Computed values

Within r2SCAN meta-GGA, W on the Rh site (WRh) (12-fold site) in hexagonal Rh$_{2}$Al$_{5}$ in P6$_{3}$/mmc (1 in 8) is found to have a N(E) within ~0.4 eV of E$_{F}$ of 0.289 states/eV per atom.
a cubic HfCu$_{2}$In(110) slab in Fm$\bar{3}$m (4.5 Å film) was studied in HSE06 hybrid DFT, where its calculated band gap equals 0.00 eV.
tetragonal ZrPd$_{2}$In in P4/mmm was studied in vdW-DF3-opt2 (remark: doubtful: it includes the strain energy of another functional's geometry), where its heat of formation equals -0.61 eV/atom.
The (110) surface of Ti3NbFe2 in P4/mmm (8.3 Å film) was studied in DFT-LDA, where its vacuum work function equals 4.03 eV.
monoclinic MgNiF$_{5}$ in C2/c was studied in HSE06 hybrid DFT (remark: not the ground state; doubtful), where its calculated max. energy gap near E$_{F}$ equals 2.634 eV.
monoclinic Cu$_{3}$Ag$_{3}$Sn$_{2}$Sb$_{2}$ in Pm was studied in DFT (PBEsol), where its B$_{0}$ equals 88 GPa.
monoclinic In$_{2}$GaBi$_{3}$ in P2/m was studied in MACE-MPA-0 (machine-learned potential) (remark: doubtful), where its volume per atom equals 29.3 Å3/atom.
Within MACE-MPA-0 (machine-learned potential), monoclinic Y$_{2}$CuAgSe$_{4}$ in Pm is found to have an enthalpy of mixing ΔH$_{mix}$ from the P3m1 end members YCuSe$_{2}$ and YAgSe$_{2}$ of 9.231 meV/atom.
an orthorhombic Ta$_{6}$RhPt$_{5}$(001) slab in Immm (5.9 Å film) was studied in HISS, where its calculated band gap equals 0.00 eV.
A neutral H interstitial defect (H$_{i}$) in tetragonal Sc$_{2}$AgGa$_{2}$ in P4/mbm (30-atom cell) was studied in DFT (PBEsol), where its N(E) within ~0.4 eV of E$_{F}$ equals 0.580 states/eV per atom.
Within DFT (PBEsol), the (110) surface of VW2Si6 in I4/mmm (6.7 Å film) is found to have a vacuum work function of 4.34 eV.
Within r2SCAN meta-GGA, FeCoAl2 in P4/mmm (remark: doubtful) is found to have a lattice parameter a of 4.066 Å and a lattice constant c of 2.847 Å.